formula; space group; system; method; computed band gap [eV]
orthorhombic ordered InTe0.5S0.5; Fmmm, No. 69; -; WC; 0.00
monoclinic TaCrP8; C2, No. 5; +2% biaxial strain parallel to (001); r2SCAN meta-GGA; 0.00
tetragonal Y2MnFeO6; P4/mmm, No. 123; at the lattice parameters of La2MnFeO6; DFT (PBE); 0.00
cubic CaZrO3; Pm-3m; -; HSEsol; 4.83